DFT results

1. SnSiP₂ (No. 8): HSE06+D3(BJ) (remark: doubtful: it includes the strain energy of another functional's geometry) ΔE_mix vs. R3m SiP and R3m SnP 31.22 meV per atom